| Formula | Space group | Method | Formation energy [eV per atom] |
|---|---|---|---|
| KLi2CuO2 | I4mm | AM05 | -1.30 |